{"formula": "GaN", "case": "nitrogen-site phosphorus (P_N), charge +1, spin 1/2, about C1 symmetry, nucleus: N with 4 Ga at 1.92 to 1.97 Å, 3.22 Å from the atom with the most spin", "xc": "r2SCAN on HSE06 geometries", "C_Q(¹⁴N) [MHz]": -0.34, "Voronoi atomic spin population ρ [electrons]": 0.080}
{"formula": "beta-N4Si3", "sg": "P63/m", "case": "silicon-site vacancy (V_Si), charge 0, spin 1, about Cs symmetry, nucleus: N with 3 Si at 1.77 Å, 3.14 Å from the atom with the most spin", "xc": "r2SCAN on HSE06 geometries", "C_Q(¹⁴N) [MHz]": -2.40, "Voronoi atomic spin population ρ [electrons]": 0.040}
{"formula": "AlN", "case": "aluminum on the nitrogen site (Al_N), charge -1, spin 1/2, about Cs symmetry, nucleus: N with 4 Al at 1.85 to 1.93 Å, 3.33 Å from the atom with the most spin, mean of 2 alike", "xc": "r2SCAN on HSE06 geometries", "remark": "the sign means little, as η is near 1", "C_Q(¹⁴N) [MHz]": -0.50}
{"formula": "N2OSi2", "sg": "Cmc21", "case": "silicon-site zinc (Zn_Si), charge 0, spin 1, about C1 symmetry, nucleus: N with 2 Si at 1.66 to 1.67 Å and 1 Zn at 1.92 Å, 3.03 Å from the atom with the most spin", "xc": "r2SCAN on HSE06 geometries", "C_Q(¹⁴N) [MHz]": -1.86, "Voronoi atomic spin population ρ [electrons]": 0.084}